Calculated properties

According to PBEsol, ZrO2:Nd (Pca2₁, 6.25% cation-site substitution, 1.56% of O sites vacant for charge balance) ((001) film at 0% biaxial strain, one quasi-random Zr30Nd2O63 cell, single domain, axis 1 the long one and 3 along the polarization as counted from fluorite) (remark: not checked against measurements) has a piezoelectric constant e33 of -1.59 C/m², a piezoelectric constant e31 of -1.36 C/m², a piezoelectric constant e32 of -1.76 C/m², a piezoelectric constant e15 of -0.24 C/m² and a piezoelectric constant e24 of 0.75 C/m².

At the HSE06 level, polar orthorhombic (Pca21) Hf0.5Zr0.5O2 with Ho on 18.8% of the cation sites and compensating vacancies on 4.69% of the O sites (stress-free, one quasi-random Hf13Zr13Ho6O61 cell, single domain, axis 1 the long one and 3 along the polarization as counted from fluorite) (remark: not checked against measurements; the polar phase is strongly distorted; a more distorted form of the stress-free polar phase is lower; functionals disagree widely) shows a piezoelectric constant e33 of -0.21 C/m².